{"compound": "UCr₂O₆", "space_group": "No. 162", "method": "r2SCAN+U", "density [g/cm³]": 7.25, "energy above competing phases [meV/atom]": -18, "experiment": "UCr2O6 (phase not stated): density = 7.31 g/cm³ (calculated from X-ray cell, powder X-ray diffraction)"}
{"compound": "C15 Al₂Ho", "method": "r2SCAN, at 300 K with vibrations", "volume at 300 K with vibrations by r2SCAN [Å³ per atom]": 20.01}
{"compound": "VMnFeSi", "space_group": "P4/nmm", "method": "DFT (PBE)", "shear modulus [GPa]": 147, "Young's modulus [GPa]": 369}
{"compound": "HgSi2O5", "space_group": "Cmm2", "method": "r2SCANh", "volume [Å³ per atom]": 15.0}
{"compound": "Mg₄Rb₃Sb₅O₁₈", "space_group": "No. 5", "system": "without spin polarization", "method": "r2SCAN+rVV10", "volume [Å³ per atom]": 16.5}
{"compound": "CsCl-type TlNd", "method": "r2SCAN meta-GGA", "remark": "4f moments left out", "net magnetic moment [μB per atom]": 0.00}
{"compound": "WTa₇ZrS", "space_group": "No. 129", "system": "without spin polarization", "method": "DFT (PBE)", "cohesive energy [eV/atom]": 7.75, "states at Fermi level [per eV per atom]": 1.00}
{"compound": "Cr₄Mn₃LaO₁₂", "space_group": "No. 1", "method": "r2SCAN+U", "remark": "the magnetic order is undecided", "net magnetic moment [μB per atom]": 0.00}
{"compound": "ordered Ba₀.₅Sr₀.₅InGe", "space_group": "No. 194", "method": "r2SCAN meta-GGA", "net magnetic moment [μB per atom]": 0.00}
{"compound": "GdAcO3", "space_group": "Pnma", "method": "r2SCAN meta-GGA", "bulk modulus [GPa]": 135}
{"compound": "Ni₂CuO₃", "space_group": "No. 12", "system": "double counting: following, kelvin: 600", "method": "PBEsol+DMFT at 600 K", "magnetic ions' share of the states at the poorer edge of the gap by DMFT, taken as 0 if there is no gap or a wide band sets it [%]": 26}
{"compound": "copper(I) tetrathiophosphate", "space_group": "No. 121", "method": "an optimally tuned hybrid with spin-orbit coupling", "calculated band gap [eV]": 2.50}
{"compound": "LaHf4Zn8", "space_group": "P6/mmm", "method": "a learned potential, which relaxed it where DFT didn't", "volume, as a learned potential alone relaxes it [Å³ per atom]": 18.10, "formation energy, as a learned potential alone relaxes it [eV per atom]": -0.258, "energy above rivals, as a learned potential alone relaxes it [meV per atom]": 7}
{"compound": "VSiP", "space_group": "No. 129", "method": "the learned potential PET-OMATPES, at its own relaxed structure and not DFT's", "volume, as a learned potential alone relaxes it [Å³ per atom]": 13.26, "formation energy, as a learned potential alone relaxes it [eV per atom]": -0.502, "energy above rivals, as a learned potential alone relaxes it [meV per atom]": 85}
{"compound": "NbLuBa₂O₆", "space_group": "No. 225", "method": "r2SCAN meta-GGA", "static dielectric constant": 45.8}
{"compound": "Hg₃S₂", "space_group": "No. 12", "method": "r2SCAN+rVV10", "formation energy [eV per atom]": -0.13}
{"compound": "Ga₇Ni₃", "space_group": "No. 229", "method": "DFT (PBE)", "formation energy [eV per atom]": -0.32}
{"compound": "ordered Hf₁.₅Zr₁.₅Al₂", "space_group": "No. 65", "method": "r2SCAN meta-GGA", "formation energy [eV per atom]": -0.42}
{"compound": "HfKIO₆", "space_group": "No. 129", "method": "an optimally tuned hybrid with spin-orbit coupling", "calculated band gap [eV]": 4.72}
{"compound": "ZnBaOTe", "space_group": "No. 160", "method": "HSEsol", "net magnetic moment [μB per atom]": 0.00}
{"compound": "AuTb₃O₆", "space_group": "No. 2", "method": "HSE06 hybrid DFT", "remark": "4f levels left out", "calculated least direct gap [eV]": 3.69}
{"compound": "MnFrF₃", "space_group": "No. 194", "method": "r2SCAN+U", "volume [Å³ per atom]": 20.0}
{"compound": "CoK₃O₂", "space_group": "No. 136", "method": "r2SCAN+U", "density [g/cm³]": 2.69}
{"compound": "Na₃BSe₃", "space_group": "No. 176", "method": "r2SCAN meta-GGA", "density [g/cm³]": 2.93, "energy above competing phases [meV/atom]": 37, "cohesive energy [eV/atom]": 3.36}
{"compound": "Cs2Te", "space_group": "Pnma", "method": "DFT (PBE)", "net magnetic moment [μB per atom]": 0.00}
{"compound": "potassium azide", "space_group": "No. 123", "method": "r2SCAN+rVV10", "density [g/cm³]": 2.02, "energy above competing phases [meV/atom]": 30, "cohesive energy [eV/atom]": 4.04, "experiment": "KN3 (I4/mcm): density = 2.04 g/cm³ (293 K)"}
{"compound": "Re₃KO₂N₄", "space_group": "No. 38", "method": "HSE06 hybrid DFT", "bulk modulus in HSE06 [GPa]": 104, "shear modulus in HSE06 [GPa]": 52, "Young's modulus in HSE06 [GPa]": 133}
{"compound": "Co₃Ti₂Si₂", "space_group": "No. 160", "method": "r2SCAN meta-GGA", "net magnetic moment [μB per atom]": 0.14}
{"compound": "UIrZn", "space_group": "P-62m", "method": "r2SCAN meta-GGA", "largest atomic moment [μB]": 2.09, "magnetisation [T]": 0.52, "size of the spin polarisation at Fermi level [%]": 40, "lead of parallel spins over the best other order [meV per magnetic atom]": 26}
{"compound": "FeCsO₂", "space_group": "No. 122", "system": "start: r²SCAN", "method": "DFT (r2SCAN)", "band gap of the r2SCAN run from which G0W0 starts [eV]": 2.83}
{"compound": "RuLuB₄", "space_group": "No. 65", "method": "DFT (PBE)", "net magnetic moment [μB per atom]": 0.00}
{"compound": "AcKS₂", "space_group": "No. 194", "method": "HSE06 hybrid DFT", "net magnetic moment [μB per atom]": 0.00}